{"compound": "η-AuSn4", "space_group": "Ccce, #68", "system": "-1.6% uniaxial strain along [001]", "method": "MS0", "theoretical bandgap energy [eV]": 0.0}